Computed values

At the r²SCAN level, interstitial H near the interface of monoclinic ZrO2(001) on amorphous SiO2 (0.7 Å into the amorphous SiO2 from interface 1, bonded to 1 O at charge +1, bonded to 1 Si at charge -1) (remark: one site in one model; its depth differs with its charge; the same calculation in HSE06 missed its lab check) shows a transition level above valence band of monoclinic ZrO2 (+1/-1) of 3.49 eV.